Calculated properties

compound; case; theory; remark; result
bare InP(110); "surface In atom (bonded to 3 P, and to F of the adsorbate; 0.3 Å below the adsorbate-free surface's top heavy atom) beside reacted ClF3 (split into Cl (on In and P), 2 × F (on In) and F (on P)), coverage 0.68 per nm²"; r2SCAN ΔSCF on r2SCAN+rVV10 geometries; "its lab check passed, but had no case like this; other products may be lower"; "core-level In 3d5/2 binding-energy shift (relative to the substrate's own line) 0.14 eV; initial-state part of the In 3d5/2 shift (relative to the substrate's own line) -0.20 eV; final-state (screening) part of the In 3d5/2 shift (relative to the substrate's own line) 0.34 eV"
clean (110) surface of InAs; "In atom (in C2H6In; bonded to 2 C, and to As of the surface) of the adsorbed product of the step InMe3 → InMe2* + Me*, coverage = 0.64/nm2"; r2SCAN ΔSCF on r2SCAN+rVV10 geometries; "its lab check passed, but had no case like this; the product may have lower forms"; "core-level In 3d5/2 binding-energy shift (relative to the substrate's own line) 0.61 eV; initial-state part of the In 3d5/2 shift (relative to the substrate's own line) 0.01 eV; final-state (screening) part of the In 3d5/2 shift (relative to the substrate's own line) 0.60 eV"
bixbyite In2O3(111) fluorinated to 3.4 bridge-bonded F atoms nm⁻²; "surface In atom (bonded to 5 O, and to Cl of the adsorbate; 1.3 Å below the adsorbate-free surface's top heavy atom) beside reacted SiMe3Cl (split into C3H9FSi (with F from the slab, with no bond to the surface) and Cl (on In)), coverage = 0.56/nm2"; PBEsol ΔSCF on r2SCAN+rVV10 geometries; "its lab check passed, but had no case like this; other products may be lower"; core-level In 3d5/2 binding-energy shift (relative to the substrate's own line) 0.25 eV